Calculated properties

Calculations on an O vacancy (charge 0; 1.0 Å into the amorphous InGaZn4O7 from the interface; nearest its centre are Ga at 1.7 Å, Zn at 1.7 Å and O at 2.9 Å) in a stack of amorphous Al2O3 on amorphous InGaZn4O7 with PBEsol on HSE06 geometries (remark: atoms' shifts narrowly missed their lab check; one small model of the interface; includes a wider rearrangement of the stack; atoms move off their sites) yield a defect-induced O 1s XPS binding energy shift in the initial-state approximation for an atom located 3.4 Å from the center of the defect, ranked 2nd of the 3 types there in descending order of value of -0.04 eV, an initial-state ΔBE(O 1s) due to the defect (single atom, highest ΔBE of 3 site types 3.4 Å from defect center) of 0.61 eV, a defect-induced initial-state Al 2p core-level shift for one atom 3.5 Å from the defect center of -0.01 eV, a defect-induced initial-state O 1s core-level shift for one atom 3.5 Å from the defect center of -0.20 eV and a defect-induced initial-state Zn 2p core-level shift for one atom 3.5 Å from the defect center of 0.14 eV.
Calculations on a Si dangling bond (backed by two O and one Si) with added F (charge 0; 1.7 Å into the amorphous SiO2 from the interface; nearest its centre are F at 0.8 Å, Si at 0.8 Å and O at 2.0 Å) in a stack of SiO2 on (110) silicon with PBEsol on HSE06 geometries (remark: atoms' shifts narrowly missed their lab check; one small model of the interface) yield a defect-induced initial-state O 1s core-level shift for one atom 4.2 Å from the defect center of 0.05 eV, a defect-induced initial-state O 1s core-level shift for one atom 4.3 Å from the defect center of -0.04 eV, a defect-induced initial-state O 1s core-level shift for one atom 4.4 Å from the defect center of 0.03 eV and a defect-induced initial-state Si 2p core-level shift for one atom 4.4 Å from the defect center of -0.03 eV.
With PBEsol on HSE06 geometries, we obtain for an O vacancy (charge 0; 2.5 Å into the amorphous SiO2 from the Si/SiO2 interface at the channel's lower face; nearest its centre are O at 2.0 Å, O at 2.4 Å and Si at 2.6 Å) in a stack of HfO2/SiO2/Si(001) (remark: atoms' shifts narrowly missed their lab check; one small model of the interface; atoms move off their sites) a defect-induced initial-state O 1s core-level shift for one atom 2.0 Å from the defect center of 0.09 eV, a defect-induced initial-state O 1s core-level shift for one atom 2.4 Å from the defect center of 0.04 eV, a defect-induced initial-state Si 2p core-level shift for one atom 2.6 Å from the defect center of -0.43 eV, a defect-induced O 1s BE shift without final-state effects (one atom 2.7 Å from the defect center, lower signed value of the 2 site types there) of -0.06 eV, a defect-induced initial-state O 1s binding-energy shift for one atom 2.7 Å from the defect center (higher-valued of 2 site types at that distance) of 0.07 eV and a defect-induced initial-state O 1s core-level shift for one atom 2.8 Å from the defect center of -0.16 eV.
Calculations on N on O's site (1.7 Å into the monoclinic HfO2(001) from the electrode's outer plane; nearest its centre are N at 0.0 Å, Al at 1.9 Å and Hf at 2.0 Å) in a stack of monoclinic HfO2(001) film with Ti3AlC(001) top and bottom electrodes with PBEsol on r2SCAN geometries (remark: atoms' shifts narrowly missed their lab check; one small model of the interface; atoms move off their sites; the stack's own moments are left out) yield a defect-induced O 1s BE shift without final-state effects (one atom 3.3 Å from the defect center, lower signed value of the 2 site types there) of -0.10 eV, a defect-induced initial-state O 1s binding-energy shift for one atom 3.3 Å from the defect center (higher-valued of 2 site types at that distance) of 0.03 eV, a defect-induced O 1s BE shift without final-state effects (mean of 2 atoms 3.4 Å from the defect center) of -0.15 eV, a defect-induced initial-state Ti 2p core-level shift for one atom 3.5 Å from the defect center of 0.11 eV, a defect-induced initial-state Al 2p core-level shift for one atom 3.6 Å from the defect center of -0.09 eV and a defect-induced initial-state O 1s core-level shift for one atom 3.6 Å from the defect center of 0.22 eV.
Calculations on an O vacancy with added Cl (charge -1; 0.1 Å into the amorphous SiO2 from the interface; nearest its centre are Cl at 0.0 Å, Hf at 2.5 Å and Zr at 2.5 Å) in a stack of o-phase Hf0.5Zr0.5O2(100) on an amorphous SiO2 layer with PBEsol on HSE06 geometries (remark: atoms' shifts narrowly missed their lab check; one small model of the interface; the alloy is an ordered stand-in; includes a wider rearrangement of the stack; atoms move off their sites) yield a defect-induced initial-state O 1s core-level shift for one atom 3.3 Å from the defect center of -0.34 eV, a defect-induced initial-state O 1s core-level shift for one atom 3.6 Å from the defect center of -0.17 eV, a defect-induced O 1s BE shift without final-state effects (one atom 3.7 Å from the defect center, lower signed value of the 2 site types there) of -0.13 eV and a defect-induced initial-state O 1s binding-energy shift for one atom 3.7 Å from the defect center (higher-valued of 2 site types at that distance) of -0.02 eV.
With PBEsol on HSE06 geometries, we obtain for a Ga vacancy with added 2 H (charge -1; 2.9 Å into the amorphous InGa3Zn2O8 from the interface; nearest its centre are H at 1.0 Å, H at 1.1 Å and O at 1.7 Å) in a stack of amorphous HfO2 on amorphous InGa3Zn2O8 (remark: atoms' shifts narrowly missed their lab check; one small model of the interface; includes a wider rearrangement of the stack) a defect-induced initial-state O 1s core-level shift for one atom 4.1 Å from the defect center of 0.06 eV.
With PBEsol on HSE06 geometries, we obtain for a Ge dangling bond (backed by two O and one Ge) with added F (charge 0; 1.7 Å into the amorphous GeO2 from the interface; nearest its centre are F at 0.9 Å, Ge at 0.9 Å and O at 2.1 Å) in a stack of GeO2 on (001) germanium (model 2) (remark: atoms' shifts narrowly missed their lab check; one small model of the interface) a defect-induced O 1s BE shift without final-state effects (one atom 3.3 Å from the defect center, lower signed value of the 2 site types there) of -0.15 eV, a defect-induced initial-state O 1s binding-energy shift for one atom 3.3 Å from the defect center (higher-valued of 2 site types at that distance) of -0.03 eV, a defect-induced initial-state O 1s core-level shift for one atom 3.4 Å from the defect center of 0.02 eV, a defect-induced O 1s BE shift without final-state effects (mean of 2 atoms 3.5 Å from the defect center) of -0.10 eV, a defect-induced initial-state Ge 2p core-level shift for one atom 3.5 Å from the defect center of -0.10 eV and a defect-induced O 1s BE shift without final-state effects (one atom 3.7 Å from the defect center, lower signed value of the 2 site types there) of -0.16 eV.
Calculations on an O vacancy (charge +2; 2.0 Å into the amorphous SiO2 from the interface; nearest its centre are O at 1.9 Å, O at 2.5 Å and Si at 2.6 Å) in a stack of amorphous SiO2 with a monoclinic HfO2(001) overlayer with PBEsol on HSE06 geometries (remark: atoms' shifts narrowly missed their lab check; one small model of the interface; atoms move off their sites) yield a defect-induced initial-state O 1s core-level shift for one atom 3.5 Å from the defect center of 0.88 eV, a defect-induced Si 2p BE shift without final-state effects (one atom 3.6 Å from the defect center, lower signed value of the 2 site types there) of 0.48 eV, a defect-induced initial-state Si 2p binding-energy shift for one atom 3.6 Å from the defect center (higher-valued of 2 site types at that distance) of 0.72 eV, a defect-induced initial-state O 1s core-level shift for one atom 4.0 Å from the defect center of 0.57 eV and a defect-induced initial-state O 1s core-level shift for one atom 4.2 Å from the defect center of 0.45 eV.
With PBEsol on HSE06 geometries, we obtain for interstitial H (charge +1; 4.0 Å into the amorphous InGaZnO4 from the interface; nearest its centre are H at 0.0 Å, O at 1.0 Å and O at 1.5 Å) in a stack of a-HfO2 on a-InGaZnO4 (remark: atoms' shifts narrowly missed their lab check; one small model of the interface) a defect-induced O 1s BE shift without final-state effects (mean of 2 atoms 3.5 Å from the defect center) of 0.20 eV.
With PBEsol on HSE06 geometries, we obtain for an O vacancy with added 2 H (charge +4; 2.0 Å into the amorphous InGaZn4O7 from the interface; nearest its centre are H at 0.8 Å, O at 1.3 Å and O at 1.5 Å) in a stack of a-HfO2 on a-InGaZn4O7 (remark: atoms' shifts narrowly missed their lab check; one small model of the interface; includes a wider rearrangement of the stack; the passivant doesn't stay bonded at the defect) a defect-induced initial-state O 1s core-level shift for one atom 3.0 Å from the defect center of 0.42 eV, a defect-induced initial-state O 1s core-level shift for one atom 3.1 Å from the defect center of 0.54 eV, a defect-induced initial-state In 3d core-level shift for one atom 3.6 Å from the defect center of 0.50 eV, a defect-induced initial-state Ga 2p core-level shift for one atom 3.8 Å from the defect center of 1.00 eV, a defect-induced initial-state O 1s core-level shift for one atom 4.2 Å from the defect center of 1.27 eV and a defect-induced initial-state Zn 2p core-level shift for one atom 4.4 Å from the defect center of 0.57 eV.
Calculations on an O dangling bond (backed by three Hf) (charge 0; spin moment 1 μB; 2.0 Å into the amorphous HfO2 from the interface; nearest its centre are O at 0.0 Å, Hf at 2.1 Å and Hf at 2.2 Å) in a stack of HfO2 (amorphous) on MoS2 (monolayer) with PBEsol on HSE06+D3(BJ) geometries (remark: atoms' shifts narrowly missed their lab check; one small model of the interface; the carrier is trapped on other atoms nearby) yield a defect-induced initial-state O 1s core-level shift for one atom 0.0 Å from the defect center of -1.32 eV, a defect-induced initial-state Hf 4f core-level shift for one atom 2.1 Å from the defect center of 0.06 eV, a defect-induced initial-state Hf 4f core-level shift for one atom 2.2 Å from the defect center of 0.12 eV, a defect-induced initial-state Hf 4f core-level shift for one atom 2.3 Å from the defect center of -0.03 eV, a defect-induced initial-state O 1s core-level shift for one atom 2.7 Å from the defect center of 0.17 eV and a defect-induced initial-state O 1s core-level shift for one atom 2.8 Å from the defect center of -0.04 eV.
Calculations on interstitial H (charge 0; spin moment 1 μB; 1.8 Å into the amorphous SiO2 from the interface; nearest its centre are H at 0.0 Å, O at 1.0 Å and O at 2.0 Å) in a stack of 4H-SiC(1-100) with an overlayer of SiO2 with PBEsol on HSE06 geometries (remark: atoms' shifts narrowly missed their lab check; one small model of the interface; its carriers may lie in a trap of the stack's own; the H stays a proton, with its electrons on the stack's own atoms) yield a defect-induced initial-state O 1s core-level shift for one atom 1.0 Å from the defect center of -0.43 eV, a defect-induced initial-state O 1s core-level shift for one atom 2.0 Å from the defect center of 0.47 eV, a defect-induced initial-state Si 2p core-level shift for one atom 2.2 Å from the defect center of -0.04 eV, a defect-induced initial-state O 1s core-level shift for one atom 2.6 Å from the defect center of 0.00 eV, a defect-induced initial-state C 1s core-level shift for one atom 2.6 Å from the defect center of -1.28 eV and a defect-induced initial-state Si 2p core-level shift for one atom 2.7 Å from the defect center of 0.06 eV.
Calculations on La on Si's site (2.8 Å into the amorphous SiO2 from the electrode's outer plane; nearest its centre are La at 0.0 Å, O at 2.2 Å and O at 2.3 Å) in a stack of Ru(0001)/amorphous SiO2/Ru(0001) with an excess of 1.1 O atoms nm⁻² with PBEsol on r2SCAN geometries (remark: atoms' shifts narrowly missed their lab check; one small model of the interface) yield a defect-induced initial-state O 1s core-level shift for one atom 2.2 Å from the defect center of -1.34 eV, a defect-induced initial-state O 1s core-level shift for one atom 2.3 Å from the defect center of -1.40 eV, a defect-induced initial-state O 1s core-level shift for one atom 2.4 Å from the defect center of 0.34 eV, a defect-induced initial-state O 1s core-level shift for one atom 2.6 Å from the defect center of 1.73 eV, a defect-induced initial-state O 1s core-level shift for one atom 2.9 Å from the defect center of 0.21 eV and a defect-induced initial-state Si 2p core-level shift for one atom 3.2 Å from the defect center of -0.73 eV.
Calculations on interstitial O (charge 0; 2.4 Å into the amorphous Si3N4 from the interface; nearest its centre are O at 0.0 Å, Si at 1.6 Å and Si at 1.6 Å) in a stack of SiO2 on Si3N4 with PBEsol on HSE06 geometries (remark: atoms' shifts narrowly missed their lab check; one small model of the interface; atoms move off their sites) yield a defect-induced initial-state O 1s core-level shift for one atom 3.4 Å from the defect center of -0.01 eV and a defect-induced Si 2p BE shift without final-state effects (mean of 2 atoms 3.4 Å from the defect center) of 0.04 eV.
Calculations on an O vacancy (charge +2; 1.5 Å into the amorphous HfO2 from the interface; nearest its centre are O at 1.4 Å, O at 2.0 Å and Hf at 2.0 Å) in a stack of amorphous HfO2 on monolayer WSe2 with PBEsol on HSE06+D3(BJ) geometries (remark: atoms' shifts narrowly missed their lab check; one small model of the interface; includes a wider rearrangement of the stack) yield a defect-induced initial-state O 1s core-level shift for one atom 1.4 Å from the defect center of 0.10 eV, a defect-induced initial-state O 1s core-level shift for one atom 2.0 Å from the defect center of 1.52 eV, a defect-induced initial-state Hf 4f core-level shift for one atom 2.0 Å from the defect center of 0.11 eV, a defect-induced initial-state Hf 4f core-level shift for one atom 2.1 Å from the defect center of 0.07 eV, a defect-induced initial-state O 1s core-level shift for one atom 2.2 Å from the defect center of 0.64 eV and a defect-induced initial-state Hf 4f core-level shift for one atom 2.4 Å from the defect center of 0.49 eV.
With PBEsol on HSE06 geometries, we obtain for an O vacancy (charge 0; 0.4 Å into the Si0.5Ge0.5 from the interface; nearest its centre are Si at 1.4 Å, Si at 1.4 Å and O at 2.5 Å) in a stack of SiO2/Si0.5Ge0.5(001) stack with the Si0.5Ge0.5 coherently strained to silicon (remark: atoms' shifts narrowly missed their lab check; one small model of the interface; the alloy is an ordered stand-in) a defect-induced initial-state O 1s core-level shift for one atom 3.3 Å from the defect center of 0.06 eV, a defect-induced initial-state Ge 2p core-level shift for one atom 3.3 Å from the defect center of 0.03 eV, a defect-induced initial-state Ge 2p core-level shift for one atom 3.7 Å from the defect center of -0.03 eV, a defect-induced initial-state Si 2p core-level shift for one atom 3.8 Å from the defect center of -0.01 eV, a defect-induced initial-state Si 2p core-level shift for one atom 3.9 Å from the defect center of -0.05 eV and a defect-induced Si 2p BE shift without final-state effects (one atom 4.1 Å from the defect center, lower signed value of the 2 site types there) of -0.01 eV.
With PBEsol on HSE06 geometries, we obtain for an O vacancy with added H (charge +3; 3.4 Å into the amorphous Al2O3 from the interface; nearest its centre are H at 0.0 Å, O at 1.0 Å and O at 1.5 Å) in a stack of a-Al2O3 on a-InGaZnO4 (remark: atoms' shifts narrowly missed their lab check; one small model of the interface; includes a wider rearrangement of the stack; atoms move off their sites; the passivant doesn't stay bonded at the defect) a defect-induced initial-state O 1s core-level shift for one atom 1.0 Å from the defect center of 1.22 eV, a defect-induced initial-state O 1s core-level shift for one atom 1.5 Å from the defect center of 0.93 eV, a defect-induced initial-state Al 2p core-level shift for one atom 2.3 Å from the defect center of 0.67 eV, a defect-induced initial-state Al 2p core-level shift for one atom 2.4 Å from the defect center of 0.43 eV, a defect-induced initial-state O 1s core-level shift for one atom 2.6 Å from the defect center of 0.36 eV and a defect-induced initial-state Al 2p core-level shift for one atom 2.6 Å from the defect center of 0.61 eV.
Calculations on interstitial H (charge +1; 1.5 Å into the amorphous SiO2 from the interface; nearest its centre are H at 0.0 Å, O at 1.0 Å and O at 2.0 Å) in a stack of a-Al2O3 on a-SiO2 with PBEsol on HSE06 geometries (remark: atoms' shifts narrowly missed their lab check; one small model of the interface; includes a wider rearrangement of the stack) yield a defect-induced initial-state O 1s core-level shift for one atom 2.0 Å from the defect center of 0.72 eV, a defect-induced initial-state Al 2p core-level shift for one atom 2.3 Å from the defect center of 0.29 eV, a defect-induced initial-state O 1s core-level shift for one atom 2.7 Å from the defect center of 0.15 eV and a defect-induced initial-state O 1s core-level shift for one atom 2.8 Å from the defect center of 0.02 eV.
Calculations on a Si dangling bond (backed by three O) with B in place of the Si (charge 0; 4.1 Å into the amorphous SiO2 from the interface; nearest its centre are B at 0.0 Å, O at 1.4 Å and O at 1.4 Å) in a stack of SiO2/Si0.75Ge0.25(110) stack with the Si0.75Ge0.25 coherently strained to silicon with PBEsol on HSE06 geometries (remark: atoms' shifts narrowly missed their lab check; one small model of the interface) yield a defect-induced O 1s BE shift without final-state effects (one atom 1.4 Å from the defect center, lower signed value of the 2 site types there) of 0.09 eV, a defect-induced initial-state O 1s binding-energy shift averaged over 2 atoms 1.4 Å from the defect center (higher-valued of 2 site types at that distance) of 0.16 eV, a defect-induced initial-state Si 2p core-level shift for one atom 2.7 Å from the defect center of 0.07 eV, a defect-induced initial-state Si 2p core-level shift for one atom 2.8 Å from the defect center of 0.08 eV, a defect-induced initial-state Si 2p core-level shift for one atom 2.9 Å from the defect center of 0.03 eV and a defect-induced O 1s BE shift without final-state effects (mean of 2 atoms 3.3 Å from the defect center) of 0.01 eV.
With PBEsol on HSE06+D3(BJ) geometries, we obtain for an O vacancy (charge +2; 4.2 Å into the amorphous HfO2 from the interface; nearest its centre are O at 1.8 Å, Hf at 2.3 Å and O at 2.4 Å) in a stack of HfO2 (amorphous) on WS2 (monolayer) (remark: atoms' shifts narrowly missed their lab check; one small model of the interface) a defect-induced initial-state O 1s core-level shift for one atom 2.8 Å from the defect center of 0.15 eV, a defect-induced initial-state O 1s core-level shift for one atom 2.9 Å from the defect center of 0.39 eV, a mean initial-state O 1s core-electron binding energy shift (ΔCEBE) induced by the defect on 2 atoms lying 3.1 Å from its centre, the lower in value of 2 classes at that radius of 0.29 eV, a defect-induced initial-state O 1s binding-energy shift averaged over 2 atoms 3.1 Å from the defect center (higher-valued of 2 site types at that distance) of 0.35 eV, a defect-induced O 1s BE shift without final-state effects (one atom 3.2 Å from the defect center, lower signed value of the 2 site types there) of 0.26 eV and a defect-induced initial-state O 1s binding-energy shift for one atom 3.2 Å from the defect center (higher-valued of 2 site types at that distance) of 0.40 eV.
Calculations on an O vacancy with added H (charge -1; 2.1 Å into the amorphous Si4O5N2 from the interface; nearest its centre are Si at 0.6 Å, O at 1.5 Å and O at 1.5 Å) in a stack of Si4O5N2 on (001) silicon with PBEsol on HSE06 geometries (remark: atoms' shifts narrowly missed their lab check; one small model of the interface) yield a defect-induced initial-state O 1s core-level shift for one atom 4.5 Å from the defect center of -0.11 eV, a defect-induced initial-state Si 2p core-level shift for one atom 4.5 Å from the defect center of -0.41 eV, a defect-induced Si 2p BE shift without final-state effects (one atom 4.9 Å from the defect center, lower signed value of the 2 site types there) of -0.54 eV, a defect-induced initial-state Si 2p binding-energy shift for one atom 4.9 Å from the defect center (higher-valued of 2 site types at that distance) of -0.31 eV and a defect-induced initial-state O 1s core-level shift for one atom 5.0 Å from the defect center of -0.10 eV.
Calculations on La on Ti's site (0.6 Å outside the electrode's outer plane; nearest its centre are La at 0.0 Å, O at 2.2 Å and N at 2.3 Å) in a stack of TiN(001)/m-ZrO2(010)/TiN(001) stack with 5.5 extra O atoms per nm² with PBEsol on r2SCAN geometries (remark: atoms' shifts narrowly missed their lab check; one small model of the interface) yield a defect-induced initial-state O 1s core-level shift for one atom 2.2 Å from the defect center of -0.38 eV, a defect-induced initial-state N 1s core-level shift for one atom 2.3 Å from the defect center of -0.52 eV, a defect-induced initial-state N 1s core-level shift for one atom 2.4 Å from the defect center of -0.50 eV, a defect-induced N 1s BE shift without final-state effects (mean of 2 atoms 2.6 Å from the defect center) of -0.36 eV, a defect-induced initial-state N 1s core-level shift for one atom 2.8 Å from the defect center of -0.13 eV and a defect-induced initial-state O 1s core-level shift for one atom 2.9 Å from the defect center of 0.11 eV.
With PBEsol on HSE06 geometries, we obtain for an O vacancy (charge +2; 0.7 Å into the amorphous In3GaZn2O8 from the interface; nearest its centre are O at 1.9 Å, O at 2.3 Å and Hf at 2.3 Å) in a stack of amorphous HfO2 on amorphous In3GaZn2O8 (remark: atoms' shifts narrowly missed their lab check; one small model of the interface) a defect-induced initial-state O 1s core-level shift for one atom 1.9 Å from the defect center of 0.74 eV, a defect-induced initial-state O 1s core-level shift for one atom 2.3 Å from the defect center of 0.66 eV, a defect-induced initial-state Hf 4f core-level shift for one atom 2.3 Å from the defect center of 0.42 eV, a defect-induced initial-state In 3d core-level shift for one atom 2.4 Å from the defect center of 0.59 eV, a defect-induced initial-state O 1s core-level shift for one atom 2.5 Å from the defect center of 0.65 eV and a defect-induced In 3d BE shift without final-state effects (one atom 2.5 Å from the defect center, lower signed value of the 2 site types there) of 0.45 eV.
Calculations on an O vacancy (charge 0; 5.2 Å into the amorphous Al2O3 from the interface; nearest its centre are Al at 1.6 Å, Al at 2.0 Å and Al at 2.1 Å) in a stack of a-Al2O3 on a-In3GaZn2O8 with PBEsol on HSE06 geometries (remark: atoms' shifts narrowly missed their lab check; one small model of the interface) yield a defect-induced initial-state O 1s core-level shift for one atom 3.2 Å from the defect center of -0.03 eV, a defect-induced initial-state Al 2p core-level shift for one atom 3.4 Å from the defect center of 0.14 eV, a defect-induced initial-state Al 2p core-level shift for one atom 3.6 Å from the defect center of 0.04 eV and a defect-induced initial-state O 1s core-level shift for one atom 3.7 Å from the defect center of 0.15 eV.